crystal  symmetry  case  theory  result  measured
Hf3S5Se  P3m1, #156  Bi at the S position (site 4 of 5), dopant: Bi, 20%  PBE+D3(BJ)  a 3.589 Å; cell length c 18.50 Å; average distance from the impurity site to the 3 nearest atoms 3.110 Å; change in cell volume per atom 4.412 %  -
2H-AlP  -  -  DFT-PBE  a 3.888 Å; cell length c 6.382 Å; ρ_calc 2.304 g/cm³; ⟨dNN⟩ 2.382 Å; minimum distance between any two atoms 2.382 Å  AlP (F-43m): density 2.424 g/cm³
SnGeSi2C4  Pm  -  DFT-PBEsol  a 5.626 Å; unit-cell parameter b 3.242 Å; cell length c 5.633 Å  -
HfZrCSe  R3m, #160  P at the Se position, 14.3% P-doped, under -2.4% (0001) epitaxial strain  DFT-PBEsol  a 3.352 Å; cell length c 18.88 Å; average distance from the impurity site to the 6 nearest atoms 2.696 Å; change in cell volume per atom -0.827 %  -
simple cubic Ge  -  Si on a lattice site, 1/32 substitution  DFT-r2SCAN  a 2.674 Å; average distance from the impurity site to the 6 nearest atoms 2.592 Å; change in cell volume per atom -0.489 %  -
InAuSb2  P3m1, #156  -  DFT-PBEsol  a 4.278 Å; cell length c 7.818 Å  -
CdSnCl4  -  2D form  DFT-PBE  a 4.057 Å; unit-cell parameter b 7.167 Å; ⟨dNN⟩ 2.716 Å; thickness between the outermost atoms 2.994 Å; mean bond length at the Cd site for 6-fold coordination 2.695 Å  -
W3MoSe8  Pmm2, #25  Br at the Se position (site 4 of 4), dopant: Br, 6.25%  PBE+D3(BJ)  a 3.274 Å; unit-cell parameter b 12.80 Å; cell length c 5.671 Å; average distance from the impurity site to the 3 nearest atoms 2.620 Å; change in cell volume per atom -0.227 %  -
YSc2InN4  Pmm2  C substituting for N (site 1 of 4), under +2% of biaxial strain in the (001) plane (on the ordered crystal's own axes), 25% C  DFT-PBEsol  a 3.331 Å; unit-cell parameter b 4.715 Å; cell length c 6.574 Å; average distance from the impurity site to the 6 nearest atoms 2.366 Å; change in cell volume per atom 1.744 %  -
pyrite-type NiS2  -  -  DFT-PBEsol  a 5.521 Å  a = 5.676 Å (pyrite)
orthorhombic Cu2GeSe3  Imm2, #44  -  DFT-PBE  a 4.052 Å; unit-cell parameter b 11.88 Å; cell length c 5.600 Å; ρ_calc 5.379 g/cm³; ⟨dNN⟩ 2.422 Å; minimum distance between any two atoms 2.416 Å  a = 5.55 Å (on the paper's own axes), density 5.57 g/cm³
CdHgSTe  P3m1, #156  -  DFT-PBEsol  a 4.373 Å; cell length c 7.171 Å; ρ_calc 6.609 g/cm³; ⟨dNN⟩ 2.605 Å; minimum distance between any two atoms 2.516 Å  -
LiGaS2  R3m, #160  Pb at the Li position, 1/7 substitution  DFT-PBE  a 3.907 Å; cell length c 20.37 Å; average distance from the impurity site to the 4 nearest atoms 2.781 Å; change in cell volume per atom 7.864 %  -
ScIn2AlN4  P-42m, #111  Cd at the In position, dopant: Cd, 6.25%  DFT-PBE  a 4.865 Å; cell length c 4.793 Å; average distance from the impurity site to the 4 nearest atoms 2.247 Å; change in cell volume per atom 0.144 %  -
NbVSe5  Pm, #6  -  PBE+D3(BJ)  a 6.372 Å; unit-cell parameter b 3.732 Å; cell length c 8.421 Å; ρ_calc 4.728 g/cm³; ⟨dNN⟩ 2.315 Å; mean bond length at the Nb site for 5-fold coordination 2.525 Å  -
TiSnS3Te  P3m1, #156  P at the S position (site 3 of 3), doped with 8.33% phosphorus, biaxially strained by -0.5% in the ordered crystal's own (0001) plane  PBE+D3(BJ)  a 3.588 Å; cell length c 11.85 Å; average distance from the impurity site to the 3 nearest atoms 2.552 Å; change in cell volume per atom -0.973 %  -
cubic spinel ZnGa2O4  -  N at the O position, dopant: N, 12.5%  DFT-PBE  a 8.485 Å; average distance from the impurity site to the 4 nearest atoms 2.005 Å; change in cell volume per atom 0.747 %  -
AlSb  -  2D form  DFT-PBEsol  a 3.414 Å; thickness between the outermost atoms 5.960 Å  -
NbS2  P63/mmc  Bi substituting for Nb, 1 in 8  PBE+D3(BJ)  a 3.380 Å; cell length c 11.49 Å; average distance from the impurity site to the 6 nearest atoms 2.689 Å; change in cell volume per atom 4.774 %  -
In5AlAs6  P1, #1  -  DFT-r2SCAN  a 4.272 Å; unit-cell parameter b 7.388 Å; cell length c 11.28 Å  -
Ba2Ge  Pnma, #62  Sr at the Ba position (4-fold site), dopant: Sr, 12.5%  DFT-r2SCAN  a 8.506 Å; unit-cell parameter b 5.395 Å; cell length c 10.01 Å; average distance from the impurity site to the 4 nearest atoms 3.283 Å; change in cell volume per atom -1.623 %  -
WSiC2  P63mc, #186  Bi at the Si position, dopant: Bi, 5.56%  DFT (LDA)  a 3.080 Å; cell length c 11.20 Å; average distance from the impurity site to the 4 nearest atoms 2.250 Å; change in cell volume per atom 1.499 %  -
LiF  Fm-3m, #225  -  DFT-PBE  a 4.059 Å; ρ_calc 2.576 g/cm³; ⟨dNN⟩ 2.030 Å; mean bond length at the Li site for 6-fold coordination 2.030 Å  a = 4.028 Å (single crystal, equal to 2d of 200 planes), density 2.63 g/cm³ (given as specific gravity)
Na2Sb4O11  R-3c, #167  -  DFT-r2SCAN  a 6.235 Å; cell length c 35.65 Å  -